Calculated properties

SevenNet-l3i5 (machine-learned potential) gives orthorhombic AuYOSe (Cmme, No. 67) a lowest optical phonon at the zone centre (negative if imaginary) of 28.00 cm⁻¹.
r2SCAN+D3(BJ) predicts that monoclinic C₁₄H₈S₆ (P2₁/c, No. 14) (pressure: 3 GPa) has a lowest optical phonon at the zone centre (negative if imaginary) of 21.05 cm⁻¹.
MACE-MPA-0 (machine-learned potential) gives orthorhombic LiNiY (Pmma, No. 51) (remark: doubtful: it relaxed to a cell whose proportions differ from the given one's by over 8%) a lowest optical phonon at the zone centre (negative if imaginary) of 16.02 cm⁻¹.
SevenNet-l3i5 (machine-learned potential) gives trigonal Co₄Nb₂Si₃ (P3̄m1, No. 164) (remark: doubtful: it relaxed to a cell whose proportions differ from the given one's by over 8%) a lowest optical phonon at the zone centre (negative if imaginary) of -79.74 cm⁻¹.
PBEsol predicts that tetragonal InBa₄ (I4/m, No. 87) has a lowest optical phonon at the zone centre (negative if imaginary) of 49.36 cm⁻¹.
MACE-MPA-0 (machine-learned potential) gives tetragonal Sn₄Au₃CuLa₂ (P4̄m2, No. 115) a lowest optical phonon at the zone centre (negative if imaginary) of -42.90 cm⁻¹.
PET-MAD-S 1.6 (machine-learned potential) predicts that Zr₂GeC MAX phase (P6₃/mmc, No. 194) has a lowest optical phonon at the zone centre (negative if imaginary) of 85.35 cm⁻¹.
PBEsol predicts that monoclinic NbHfAgC (P2/m, No. 10) has a lowest optical phonon at the zone centre (negative if imaginary) of 48.69 cm⁻¹.
SevenNet-l3i5 (machine-learned potential) gives anti-CdI2-type ditantalum carbide a lowest optical phonon at the zone centre (negative if imaginary) of 123.3 cm⁻¹.
SevenNet-0 (machine-learned potential) gives rhombohedral GaTi₃Mg₂O₈ (R3̄m, No. 166) a lowest optical phonon at the zone centre (negative if imaginary) of -40.63 cm⁻¹.
PET-OMat-S (machine-learned potential) gives La2RhPdB2N2 (P-4m2) a lowest optical phonon at the zone centre (negative if imaginary) of 101.1 cm⁻¹.
PBEsol gives rhombohedral TlAgO₂ (R3̄m, No. 166) a lowest optical phonon at the zone centre (negative if imaginary) of 74.32 cm⁻¹.